Computed values

DFT-HSE06 run on Ru₃Ba₂O₈ (C2/m) finished: calculated bandgap = 1.93 eV
r²SCAN+rVV10 run on In₂AuNi (P-3m1) finished: shear elastic modulus = 28 GPa, modulus of elasticity in tension = 78 GPa
DFT-r2SCAN run on SnCu₂ (P6₃/mmc), (10-12) surface (remark: perhaps lowered by a distortion) finished: surface energy σ = 0.02 J/m^2
DFT-r2SCAN run on B2 CoSc (remark: with most of the surface rearranged) finished: crystal elongation from the Wulff construction = 1, degree of flatness of the equilibrium particle shape = 1, weighted surface energy γ̄ (Wulff shape) = 1.999 J/m^2, E_form (5 nm NP) = -0.059 eV per atom, degree of sphericity of the equilibrium crystal habit = 0.98
DFT-HSE06 run on ordered Mg₀.₈Hg₀.₂S (I-4) finished: calculated bandgap = 3.42 eV
DFT-HSE06 run on clinopyroxene MnSrGe₂O₆ finished: V/N = 13.2 Å3/atom
DFT-r2SCAN run on cristobalite-type BAsO₄, (112) surface finished: surface energy σ = 0.78 J/m^2
DFT-r2SCAN run on B2 ZnTi, (111) surface finished: surface energy σ = 2.33 J/m^2
r²SCAN+rVV10 run on TlRb₄SbCl₁₂ (P4/mmm) finished: ΔEf = -1.62 eV per atom
DFT-r2SCAN run on SnCaBa₄Si₈B₄O₂₈ (Fmm2), (111) surface finished: surface energy σ = 0.94 J/m^2
DFT-r2SCAN run on BeZn₂O₃ (Cc), (33-1) surface finished: surface energy σ = 1.25 J/m^2
DFT-r2SCAN run on Ga₃Cu₂Sm₃ (Cmcm), (010) surface finished: ΔE_ads of undissociated CH₄ at the r²SCAN level = -0.19 eV